Computed values

Q: What does r²SCAN-D4//ωB97X-D3(BJ) give for the gas-phase DI process e⁻ + SnH$_2$F → SnH$_2$⁺ (weakly associated fragments) + F + 2e⁻ (remark: not checked against measurements)?
A: The thermochemical threshold energy at 0 K is 11.88 eV.